Simulation summary

Compound & Space group & Case & Theory & Remark & Result & experiment \\
\hline
Lu3InS6 & R3 & fixed Y3InS6 cell & r²SCAN+D3(BJ) & - & mean clamped-ion dielectric constant 6.211; zero-frequency electronic refractive index (directional average) 2.492; birefringence Δn (ne − no) -0.024 & - \\
SnC & P42/mnm & +0.5% uniaxial strain along [001] & r²SCAN+D3(BJ)-ATM & doubtful & mean clamped-ion dielectric constant 8.832; zero-frequency electronic refractive index (directional average) 2.972 & - \\
BeCd3Se4 & I-42m & - & DFT (PBEsol) & doubtful & mean clamped-ion dielectric constant 7.405; zero-frequency electronic refractive index (directional average) 2.721 & - \\
PbB2ZrSO5 & P1 & - & DFT (PBEsol) & - & mean clamped-ion dielectric constant 4.904; zero-frequency electronic refractive index (directional average) 2.215 & - \\
Y5LiS8 & I-4 & - & DFT (PBEsol) & - & mean clamped-ion dielectric constant 8.495; zero-frequency electronic refractive index (directional average) 2.915; birefringence Δn (ne − no) 0.027 & - \\
BaSr2O3 & Cmcm & - & r²SCAN+D3(BJ) & - & mean clamped-ion dielectric constant 3.864; zero-frequency electronic refractive index (directional average) 1.966 & - \\
RbK2TlI4 & P2/m & - & AK13 & - & mean clamped-ion dielectric constant 2.722; zero-frequency electronic refractive index (directional average) 1.650 & - \\
Cs2NaInBr3Cl3 & Fmm2 & - & r²SCAN+D3(BJ) & - & mean clamped-ion dielectric constant 2.969; zero-frequency electronic refractive index (directional average) 1.723 & - \\
Ta2SbAsO10 & P-4 & - & DFT-LDA & - & mean clamped-ion dielectric constant 4.623; zero-frequency electronic refractive index (directional average) 2.150; birefringence Δn (ne − no) 0.035 & - \\
quartz-type aluminum orthoarsenate & - & - & AM05 & - & mean clamped-ion dielectric constant 2.659; zero-frequency electronic refractive index (directional average) 1.631; birefringence Δn (ne − no) 0.015 & refractive index 1.596 (trigonal, at 589.6 nm) \\
MgZnGeO4 & Cmc21 & - & r2SCAN meta-GGA & - & mean clamped-ion dielectric constant 3.843; zero-frequency electronic refractive index (directional average) 1.960 & - \\
MgIn2HfO6 & R3 & - & r2SCAN meta-GGA & - & mean clamped-ion dielectric constant 4.061; zero-frequency electronic refractive index (directional average) 2.015; birefringence Δn (ne − no) -0.060 & - \\
Pb2HfO4 & P42/mbc & fixed Sn2HfO4 cell & DFT (PBEsol) & - & mean clamped-ion dielectric constant 5.433; zero-frequency electronic refractive index (directional average) 2.331; birefringence Δn (ne − no) 0.032 & - \\
ordered CaSn0.5Ge0.5Se2 & P2/m & under biaxial strain of -2.25% in the (001) plane & AK13 & - & mean clamped-ion dielectric constant 8.367; zero-frequency electronic refractive index (directional average) 2.893 & - \\
Rb5TlC2O6F2 & Pm & - & r²SCAN+D3(BJ)-ATM & - & mean clamped-ion dielectric constant 2.546; zero-frequency electronic refractive index (directional average) 1.596 & - \\
ordered Ba1.5Sr0.5AuO2I & Cm & - & r2SCAN meta-GGA & - & mean clamped-ion dielectric constant 3.845; zero-frequency electronic refractive index (directional average) 1.961 & - \\
PbZn3TeS3 & Pm & - & DFT (PBEsol) & - & mean clamped-ion dielectric constant 8.205; zero-frequency electronic refractive index (directional average) 2.865 & - \\
CsKAuP & P21/m & - & AK13 & - & mean clamped-ion dielectric constant 4.955; zero-frequency electronic refractive index (directional average) 2.226 & - \\
Li2SiSe3 & Cc & - & r²SCAN+D3(BJ)-ATM & - & mean clamped-ion dielectric constant 4.688; zero-frequency electronic refractive index (directional average) 2.165 & - \\
La4C4S3O & Cm & - & DFT (PBEsol) & - & mean clamped-ion dielectric constant 6.205; zero-frequency electronic refractive index (directional average) 2.491 & - \\
CuAg2C3N3Se3 & Cm & - & r²SCAN+D4 & - & mean clamped-ion dielectric constant 3.811; zero-frequency electronic refractive index (directional average) 1.952 & - \\
Mg2HgZnTe4 & Pmm2 & - & DFT (PBEsol) & doubtful & mean clamped-ion dielectric constant 8.174; zero-frequency electronic refractive index (directional average) 2.859 & - \\
Nb2FePtSn2 & I-42d & - & DFT (PBEsol) & doubtful & mean clamped-ion dielectric constant 24.73; zero-frequency electronic refractive index (directional average) 4.973 & - \\
CsNaPdH2 & I4mm & under biaxial strain of +1.5% in the (001) plane, other dimensions fixed & DFT (PBEsol) & doubtful & mean clamped-ion dielectric constant 7.858; zero-frequency electronic refractive index (directional average) 2.803 & - \\